Simulation summary

formula	case	functional	remark	(+2/0) charge transition level above the a-La2O3 VBM [eV]
an O vacancy near the interface of amorphous La2O3 on amorphous SiO2	4.6 Å into the amorphous SiO2 from interface 2, at a site bonded to 2 Si	r²SCAN	one site in one model; the defect moves or rebonds away from this site; not converged with the cell's size; an unsure charge correction; the same calculation in HSE06 missed its lab check	2.76